Simulation summary

DD-r2SCAN gives a lanthanum–oxygen divacancy in hexagonal lanthanum oxide in P-3m1 (most stable configuration of each charge state) (remark: the pair may not be bound; its two charges lie on unlike sites or axes; not checked against measurements) a (2-/3-) thermodynamic transition level above the valence band edge of 5.61 eV, a pressure coefficient of the energy separation from the VBM up to the (-2/-3) level of 56 meV/GPa and a pressure coefficient of the (-2/-3) transition level relative to the conduction band, as depth below the CBM of -53 meV/GPa.